Calculated properties

At the RPBE//rev-vdW-DF2 level, the reaction Ru(C6H6)(chd)* → Ru(cyclo[CH2CHCHCHCHCH])(C6H6)* + H* on Ru(0001) precovered with 3.8 NH per nm² (1.59 nm² cell, chd: 1,3-cyclohexadiene) shows a change in transition-state energy from the clean surface, with both energies relative to the gas of 0.47 eV.